{"compound": "amorphous InGaZnO4", "system": "O atom (bonded to 2 In, 1 Ga and 1 Zn; 2.75 Å from the defect) at an O vacancy holding two H (charge +2; as one H on metal and a hydroxyl; the missing O was bonded to 3 In; nearest metals In at 2.0 Å, In at 2.1 Å, In at 2.3 Å, Zn at 3.1 Å and In at 3.2 Å)", "method": "HSE06 on r²SCAN geometries", "remark": "such values missed their lab check; a learned potential made the glass", "C_Q(¹⁷O) [MHz]": -2.30}